Simulation summary

tetragonal SrSeO4 (strontium selenate) (I4_1/a, tetragonal) by DFT-r2SCAN -> B_0 77 GPa